Computed values

crystal  case  method  remark  excess energy of S on a substitutional site over the most favorable S configuration there [eV]
sulfur diffusion along the CSL heterointerface of Rh(111) and Ta-terminated TaN(0001) in the WC structure  matched at 16:13 surface cells, rotated by 13.9°, TaN strained by 1.5% and 1.5%  RPBE  the same calculation in r2SCAN missed its lab check; an idealized interface  0.00